Relaxed structures from a DFT study of Y on Mg's site in Mg3CdTe4 (P-43m)

They can include metastable forms and reference structures, such as a clean host or a free molecule. Learned potentials proposed many of the starting structures, and made any amorphous part.

A periodic cell (Cd6Mg17Te24Y, charge -3), relaxed in DD-RSH-CAM:
48
Lattice="6.4584 -6.4584 6.4584 6.4584 -6.4584 -6.4584 6.4584 12.9167 0" pbc="T T T"
Te 8.427 -5.148 -4.852
Te 11.23 4.709 -4.825
Y 6.462 -3.238 -3.663
Mg 9.577 -0.103 -3.348
Mg 9.756 6.52 -3.31
Mg 12.846 -3.313 -3.226
Mg 12.912 3.243 -3.223
Mg 9.902 -6.524 -3.041
Te 14.585 -1.654 -1.763
Te 11.239 1.579 -1.732
Te 8.088 4.869 -1.708
Te 8.134 -1.688 -1.559
Te 4.738 1.734 -1.623
Te 14.609 4.717 -1.599
Te 11.244 8.11 -1.559
Te 11.526 -4.955 -1.499
Mg 9.824 -3.361 -0.077
Mg 16.122 -3.239 -0.057
Cd 6.38 0.01 -0.101
Cd 12.971 0.009 -0.136
Mg 9.663 3.212 -0.125
Cd 6.448 6.514 -0.077
Mg 9.564 9.801 -0.093
Cd 12.949 6.411 -0.033
Mg 9.874 -9.827 0.113
Mg 3.032 3.347 0.119
Cd 13.873 -7.499 0.908
Cd 11.918 -11.913 0.967
Te 11.342 -1.641 1.526
Te 8.066 1.67 1.532
Te 11.258 4.746 1.55
Te 10.934 -7.793 1.609
Te 8.104 -4.829 1.557
Te 14.552 -4.736 1.625
Te 4.805 -1.65 1.555
Te 14.471 1.623 1.623
Te 4.897 4.837 1.6
Te 8.047 8.138 1.572
Mg 9.684 -0.012 3.047
Mg 6.447 -3.246 3.066
Mg 9.677 6.457 3.065
Mg 12.883 -3.23 3.21
Mg 12.947 3.293 3.255
Mg 9.448 -6.422 3.422
Te 8.14 -1.671 4.544
Te 11.237 8.093 4.568
Te 11.219 1.629 4.716
Te 14.29 4.926 4.97

A periodic cell (Cd6Mg17Te24Y, atomic moments summing to 0.6 μB), relaxed in DD-RSH-CAM:
48
Lattice="6.4584 -6.4584 6.4584 6.4584 -6.4584 -6.4584 6.4584 12.9167 0" pbc="T T T"
Te 8.194 -4.915 -4.933
Te 11.261 -1.636 -4.842
Te 11.254 4.814 -4.844
Mg 9.706 0.026 -3.255
Mg 9.718 -6.494 -3.246
Y 6.458 -3.242 -3.222
Mg 12.913 -3.186 -3.241
Mg 6.476 3.196 -3.239
Mg 12.883 3.247 -3.243
Mg 9.629 6.393 -3.242
Te 11.244 -4.774 -1.708
Te 4.849 1.589 -1.668
Te 14.543 4.817 -1.677
Te 14.52 -1.612 -1.623
Te 11.244 1.684 -1.647
Te 8.045 4.809 -1.616
Te 11.161 7.977 -1.551
Te 8.207 -1.557 -1.532
Cd 12.864 -6.447 -0.125
Mg 3.283 3.212 -0.061
Mg 16.112 3.202 -0.061
Mg 9.745 -3.242 0.044
Mg 16.104 -3.228 -0.009
Cd 12.877 0.069 -0.004
Mg 9.653 3.239 0.016
Cd 12.919 6.42 0.011
Cd 6.413 6.517 -0.003
Mg 9.636 9.666 0.034
Cd 6.482 12.867 -0.033
Cd 6.459 -0.01 0.064
Te 11.191 -8.028 1.512
Te 14.53 -4.859 1.598
Te 8.098 -4.824 1.625
Te 4.819 -1.695 1.644
Te 14.567 1.636 1.632
Te 11.314 -1.634 1.659
Te 8.092 1.655 1.678
Te 11.268 4.79 1.659
Te 8.064 8.088 1.673
Mg 9.661 -6.457 3.219
Mg 6.459 -3.267 3.226
Mg 9.682 -0.02 3.219
Mg 12.906 3.192 3.216
Mg 9.675 6.437 3.231
Te 8.104 -1.674 4.792
Te 11.236 1.65 4.804
Te 14.569 4.76 4.777
Te 11.279 8.069 4.807

A periodic cell (Cd6Mg17Te24Y, atomic moments summing to 0.5 μB), relaxed in r2SCAN+rVV10:
48
Lattice="6.4584 -6.4584 6.4584 6.4584 -6.4584 -6.4584 6.4584 12.9167 0" pbc="T T T"
Cd 12.912 6.459 -6.451
Te 8.033 -4.756 -4.777
Te 11.348 -1.629 -4.807
Te 8.104 1.64 -4.816
Te 11.276 4.827 -4.827
Mg 9.848 0.117 -3.286
Mg 9.618 6.409 -3.263
Mg 9.687 -6.365 -3.184
Mg 6.501 3.244 -3.195
Mg 12.918 3.258 -3.219
Y 6.337 -2.976 -2.98
Te 4.764 1.73 -1.657
Te 11.291 -11.274 -1.623
Te 8.086 -8.048 -1.648
Te 11.335 -4.755 -1.644
Te 1.654 -1.617 -1.612
Te 14.546 -1.635 -1.63
Te 8.468 -1.539 -1.555
Te 11.32 1.718 -1.58
Te 8.131 4.791 -1.59
Te 11.159 7.966 -1.52
Cd 5.86 -0.673 -0.668
Cd 12.987 -6.407 -0.091
Mg 16.146 -3.221 -0.01
Cd 12.894 -0.011 -0.014
Mg 16.092 3.209 -0.044
Cd 6.466 6.45 -0.03
Mg 9.831 -3.262 0.128
Mg 3.206 -3.203 0.09
Mg 9.598 3.128 0.126
Mg 3.24 3.276 0.068
Cd 12.906 6.372 0.074
Te 11.177 -7.954 1.494
Te 7.904 1.437 1.468
Te 8.041 -4.787 1.611
Te 14.528 1.646 1.636
Te 11.338 -1.588 1.724
Te 11.236 4.779 1.69
Te 8.051 8.082 1.659
Te 4.771 -1.632 1.756
Mg 9.613 0.105 3.148
Mg 6.59 3.167 3.138
Mg 9.644 -6.379 3.24
Mg 6.478 -3.196 3.273
Mg 12.911 3.232 3.274
Mg 9.676 6.472 3.253
Te 8.153 -1.623 4.824
Te 11.26 1.625 4.821
